Compound & Symmetry & System & Theory & Remark & Top optical phonon [cm⁻¹] \\
\hline
Sn$_3$Ge$_8$Si & P3m1 & +2.25% shear strain between [11-20] and [0001] & DFT (PBEsol) & without LO-TO splitting & 359 \\
La$_3$YBi$_4$ & Cmmm & +2.25% shear strain between [100] and [001] & PET-OMat-S (machine-learned potential) & without LO-TO splitting & 140 \\
tetragonal BiF4K & I41/amd & - & hybrid DFT (HSE06) & without LO-TO splitting & 413 \\
magnesium dichloride & I$\bar{4}$2d & - & DFT (r2SCAN) & doubtful: it relaxed to a cell whose proportions differ from the given one's by over 8%; without LO-TO splitting & 356 \\
Ni6Ga4AlIn & I4/mmm & - & DFT (r2SCAN) & without LO-TO splitting & 272 \\
NaIF$_2$ & P6$_3$/mmc & - & DFT-LDA & without LO-TO splitting & 482 \\
BaGaAlSe$_4$ & P4/nbm & +1.5% biaxial strain in the (001) plane & DFT (r2SCAN) & without LO-TO splitting & 397 \\
CaNiF6 & R-3 & - & PBEsol+U & without LO-TO splitting & 625 \\